ωB97M-V/SMD//B3LYP-D4 run on the aqueous oxidation of the Ge-Si bond of GeH2F-SiH3 (a cluster model of SiGe) by HO2⁻, 3 further explicit waters, etchant at 1 mol/L, multistep oxidation (remark: this method missed its lab check; the vibrations don't confirm a saddle) finished: electronic energy of the second transition state relative to the separated reactants (Si-O forms and Ge-O breaks) = -30.8 kJ/mol
ωB97M-V/SMD//B3LYP-D4 run on W–O bond cleavage in WO2(OH)-OWO2OH (a cluster model of WO3) by F⁻ in aqueous solution, 3 additional explicit water molecules, 1 M etchant, pathway in which the metal first binds the incoming group (remark: this method missed its lab check; no saddle was found, so a constrained structure stands in for it; includes the metal's uptake of water; the metal may hold too few waters; forms with a further bridge, which can be much lower, were left out) finished: electronic energy of TS2 (W-O bond cleavage) relative to the separated reactants = -129.6 kJ mol⁻¹
ωB97M-V/SMD//B3LYP-D4 run on Si-Si bond cleavage in SiH(SiH3)2-SiH3 (a cluster model of silicon) by F⁻ in aqueous solution, no extra explicit waters, [etchant] = 1 mol/L, by an associative mechanism (remark: this method missed its lab check; no saddle was found, so a constrained structure stands in for it; with so few waters the separated reactants lie too high, so the etchant seems too reactive) finished: relative electronic energy of TS2 (Si–Si scission, separated reactants = 0) = 19.3 kJ mol⁻¹
ωB97M-V/SMD//B3LYP-D4 run on the aqueous cleavage of the Si-Si bond of SiHF-Si on an edge of a ten-atom cage cut from silicon and capped with H, as on a (100) face (a cluster model of silicon) by HF2⁻ with NH4⁺, 3 further explicit waters, etchant at 1 mol/L, its parts already together, associative path (remark: this method missed its lab check; no saddle was found, so a constrained structure stands in for it) finished: relative electronic energy of TS2 (Si–Si scission, separated reactants = 0) = 5.4 kJ mol⁻¹
ωB97M-V/SMD//B3LYP-D4 run on H3PO4 attack on a Si(OH)3-N(CH3)SiH3 cluster representing SiCN with Si–N bond rupture in aqueous medium, associative attack at 1 molar etchant, with 3 more water molecules included explicitly (remark: this method missed its lab check; a structure keeps a stray imaginary mode) finished: electronic energy of TS2 (Si-N bond cleavage) relative to the separated reactants = -66.5 kJ mol⁻¹